Calculations on an In atom (neighbours O at 2.13, 2.13, 2.20 and 2.33 Å; nearest metal Zn at 3.07 Å; 2.05 Å from the defect) with the most spin in its sphere at an O vacancy (charge +1; the missing O was bonded to 3 In; nearest metals In at 2.1 Å, In at 2.3 Å, In at 3.0 Å, Zn at 3.4 Å and Zn at 3.4 Å) in amorphous indium gallium zinc oxide with an atomic ratio of In:Ga:Zn = 3:1:2 with HSE06 on r2SCAN geometries (remark: a learned potential made the glass; it may ionize in a larger cell; this form is never the stable one in HSE06) yield a s-channel spin population in the atom's projector augmented-wave sphere of 0.163 electrons, a p component of the local spin magnetization in the PAW sphere of 0.077 electrons and a d component of the site-projected spin magnetisation (PAW sphere) of 0.002 electrons.
Calculations on an H atom (neighbours Zn at 1.71 Å (which has 3 O), Zn at 2.00 Å (5 O); nearest O at 2.22 and 2.42 Å) with the most spin in its sphere at interstitial H (charge 0; as H on metal; nearest metals Zn at 1.7 Å, Zn at 2.0 Å, Ga at 2.7 Å, Zn at 2.9 Å and In at 3.2 Å) in amorphous InGaZnO4 with HSE06 on r2SCAN geometries (remark: a learned potential made the glass; this form is never the stable one in HSE06) yield a s-channel spin population in the atom's projector augmented-wave sphere of 0.255 electrons.
With DFT (r2SCAN), we obtain for an O atom (neighbours Ga at 1.84 Å (which has 4 O), Ga at 1.87 Å (4 O), In at 2.16 Å (5 O); 2.34 Å from the defect) at interstitial H (charge 0; as H on metal; nearest metals Ga at 1.9 Å, Ga at 2.5 Å, In at 2.7 Å, Ga at 2.7 Å and In at 2.7 Å) in indium gallium oxide (amorphous, 1 In per 1 Ga) (remark: a learned potential made the glass; this form is never the stable one in HSE06) a s-channel spin population in the atom's projector augmented-wave sphere of 0.004 electrons and a p component of the local spin magnetization in the PAW sphere of 0.055 electrons.
Calculations on a Ga atom (neighbours O at 1.86, 1.88, 1.88 and 1.94 Å; nearest metal Ga at 3.04 Å; 3.99 Å from the defect) at an O vacancy holding one H (charge 0; as H on metal; the missing O was bonded to 1 Ga and 3 Zn; nearest metals Zn at 1.4 Å, Ga at 1.8 Å, Ga at 3.2 Å, Zn at 3.4 Å and Ga at 3.6 Å) in amorphous indium gallium zinc oxide with an atomic ratio of In:Ga:Zn = 1:3:2 with DFT (r2SCAN) (remark: a learned potential made the glass; this form is never the stable one in HSE06) yield a s-channel spin population in the atom's projector augmented-wave sphere of 0.003 electrons, a p component of the local spin magnetization in the PAW sphere of 0.002 electrons and a d component of the site-projected spin magnetisation (PAW sphere) of 0.000 electrons.
Calculations on a Ga atom (neighbours O at 1.85, 1.91 and 1.92 Å; nearest metal Ga at 2.91 Å; 1.83 Å from the defect) with the most spin in its sphere at an O vacancy (charge +1; the missing O was bonded to 1 Ga and 3 Zn; nearest metals Ga at 1.8 Å, Zn at 2.1 Å, Zn at 2.7 Å, Ga at 2.8 Å and Zn at 3.1 Å) in amorphous Ga-Zn oxide (Ga:Zn = 1:1) with LAK on r2SCAN geometries (remark: a learned potential made the glass; this form is never the stable one in HSE06) yield a s-channel spin population in the atom's projector augmented-wave sphere of 0.153 electrons, a p component of the local spin magnetization in the PAW sphere of 0.124 electrons and a d component of the site-projected spin magnetisation (PAW sphere) of 0.004 electrons.
Calculations on a Zn atom (neighbours O at 1.93, 1.95, 1.99 and 2.01 Å; nearest metal Zn at 2.86 Å; 4.47 Å from the defect) at an O vacancy holding two H (charge +1; as two H on metals; the missing O was bonded to 2 Ga and 1 Zn; nearest metals Zn at 1.8 Å, Ga at 1.9 Å, Ga at 2.2 Å, Ga at 3.0 Å and Ga at 3.3 Å) in gallium zinc oxide (amorphous, 2 Ga per 1 Zn) with DFT (r2SCAN) (remark: a learned potential made the glass; the structure isn't a minimum in HSE06; this form is never the stable one in HSE06) yield a s-channel spin population in the atom's projector augmented-wave sphere of -0.001 electrons, a p component of the local spin magnetization in the PAW sphere of 0.002 electrons and a d component of the site-projected spin magnetisation (PAW sphere) of 0.012 electrons.
With DFT (r2SCAN), we obtain for an In atom (neighbours O at 2.08, 2.08, 2.14, 2.18 and 2.29 Å; nearest metal In at 3.11 Å; 3.27 Å from the defect) at an O vacancy holding one H (charge 0; as H on metal; the missing O was bonded to 4 In; nearest metals In at 1.9 Å, In at 2.0 Å, In at 2.4 Å, In at 3.8 Å and In at 3.8 Å) in indium gallium oxide (amorphous, 3 In per 1 Ga) (remark: a learned potential made the glass; it may ionize in a larger cell; this form is never the stable one in HSE06) a s-channel spin population in the atom's projector augmented-wave sphere of 0.006 electrons, a p component of the local spin magnetization in the PAW sphere of 0.004 electrons and a d component of the site-projected spin magnetisation (PAW sphere) of 0.001 electrons.
Calculations on a Ga atom (neighbours O at 1.87, 1.87, 1.89 and 1.92 Å; nearest metal Ga at 2.90 Å; 3.04 Å from the defect) at an O vacancy holding one H (charge 0; as H on metal; the missing O was bonded to 3 Ga; nearest metals Ga at 1.9 Å, Ga at 2.0 Å, Ga at 3.0 Å, Ga at 3.0 Å and Ga at 3.0 Å) in non-crystalline Ga2O3 with HSE06 on r2SCAN geometries (remark: a learned potential made the glass; this form is never the stable one in HSE06) yield a s-channel spin population in the atom's projector augmented-wave sphere of 0.002 electrons, a p component of the local spin magnetization in the PAW sphere of 0.000 electrons and a d component of the site-projected spin magnetisation (PAW sphere) of 0.001 electrons.